First-principles data

Task: estimate the GW (G0W0 from HSE06) result for Ag₂CuAsSe₄ (space group I-4).
Answer: theoretical energy band gap 0.62 eV

Measurements on CuNbO3 (C2/m) find a band gap of 2.0 eV (approximate value).
Q: What does GW (G0W0 from r²SCAN) give for CuNbO₃ (space group C2/m)?
A: The theoretical energy band gap is 2.29 eV.

Q: What does HSE06 give for Rb₄NaCe₃S₈ (space group R-3m)?
A: The theoretical energy band gap is 1.15 eV.

Q: What does r²SCAN give for Sr₃Fe(CN)₃ (space group P-3)?
A: The theoretical energy band gap is 0.08 eV.

Task: estimate the HSE06 result for Ba₂PtInO₆ (space group R-3m).
Answer: theoretical energy band gap 0.63 eV

When LaCuOS (P4/nmm) is measured, the band gap is 3.1 eV (298 K).
Q: What does G0W0 from PBE give for LaCuOS (space group P4/nmm) (on the r2SCAN structure)?
A: The theoretical energy band gap is 3.04 eV.

As measured, OsS2 (Pa-3) has an optical gap of 2.0 eV (300 K, direct).
Task: estimate the G0W0 from r²SCAN result for erlichmanite (OsS₂) (on the r2SCAN structure).
Answer: theoretical energy band gap 0.29 eV

Q: What does HSE06 give for LiPa₄O₁₀ (space group I4/m)?
A: The theoretical energy band gap is 0.15 eV.

Q: What does HSE06 give for Rb₃AgZn₂F₉ (space group P-3m1)?
A: The theoretical energy band gap is 1.19 eV.

In the lab, Cu2CdGeSe4 (Pmn21) shows a band gap of 1.2 eV (orthorhombic).
Q: What does GW (G0W0 from HSE06) give for Cu2CdGeSe4 (space group Pmn21)?
A: The theoretical energy band gap is 1.24 eV.

Q: What does GW (G0W0 from r²SCAN) give for ordered Cd₀.₅Zn₀.₅O (space group P-4m2)?
A: The theoretical energy band gap is 1.53 eV.

Q: What does r²SCAN give for Ti₁₂NiIn₃ (space group P4/mmm)?
A: The theoretical energy band gap is 0.00 eV.